| compound | space group | system | theory | remark | result | measured |
|---|---|---|---|---|---|---|
| LiGaSe2 | P-6m2 | - | PBE+D3(BJ) | - | near-Fermi-level density of states (DOS, window half-width ≈ 0.2 eV) 0.479 states/eV per atom | - |
| MgZrRuIn | #216 | - | PBEsol | - | near-Fermi-level density of states (DOS, window half-width ≈ 0.2 eV) 0.692 states/eV per atom; avg. Fermi velocity vF 3.846 10⁵ m/s | - |
| Ge₄SnSeTe₄ | #99 | - | LDA | doubtful | near-Fermi-level density of states (DOS, window half-width ≈ 0.2 eV) 0.450 states/eV per atom | - |
| L12 Ni₃Fe | #221 | +2% biaxial (001) strain at constant perpendicular cell length | PBE | - | near-Fermi-level density of states (DOS, window half-width ≈ 0.2 eV) 0.750 states/eV per atom; spin polarization ratio near the Fermi energy -59.37 %; largest single-site spin moment (m_max) 2.998 μ_B; energy relative to the unstrained structure 10.59 meV atom⁻¹; average in-plane stress (σxx + σyy)/2 (tensile > 0) 7.745 GPa | unstrained Ni3Fe (Cu3Au type, Pm-3m): ordered moment 2.99 μB (for Fe, ordered state) |
| HfTiNbVN₄ | #10 | - | PBE | - | near-Fermi-level density of states (DOS, window half-width ≈ 0.2 eV) 0.470 states/eV per atom; spin polarization ratio near the Fermi energy 10.21 %; largest single-site spin moment (m_max) 1.358 μ_B | - |
| FeCo₂Pt₂ | #139 | - | WC | - | near-Fermi-level density of states (DOS, window half-width ≈ 0.2 eV) 0.897 states/eV per atom; spin polarization ratio near the Fermi energy -57.44 %; largest single-site spin moment (m_max) 2.767 μ_B | - |
| Hf2CP | R-3m | - | r2SCAN | - | near-Fermi-level density of states (DOS, window half-width ≈ 0.2 eV) 0.270 states/eV per atom; avg. Fermi velocity vF 7.531 10⁵ m/s | - |
| HfNb₂CN₂ | #156 | -2% (112̄0) biaxial strain | r2SCAN | - | near-Fermi-level density of states (DOS, window half-width ≈ 0.2 eV) 0.389 states/eV per atom; energy relative to the unstrained structure 16.61 meV atom⁻¹; average in-plane stress (σxx + σyy)/2 (tensile > 0) -12.20 GPa | - |
| LaNi₂P₂ | #139 | +2% uniaxial deformation along [110], cell otherwise fixed | PBEsol | - | near-Fermi-level density of states (DOS, window half-width ≈ 0.2 eV) 0.397 states/eV per atom | - |
| Ti₃Cu₃Ga₂B | #38 | - | r2SCAN | - | near-Fermi-level density of states (DOS, window half-width ≈ 0.2 eV) 0.647 states/eV per atom | - |
| Hf₂SiC₃ | #8 | in the unit cell of Ge₂SiC₃ | PBE | - | near-Fermi-level density of states (DOS, window half-width ≈ 0.2 eV) 0.549 states/eV per atom | - |
| Co₂CuIn | #156 | in the unit cell of Co₂CuAl | PBEsol | - | near-Fermi-level density of states (DOS, window half-width ≈ 0.2 eV) 0.767 states/eV per atom; largest single-site spin moment (m_max) 1.613 μ_B | - |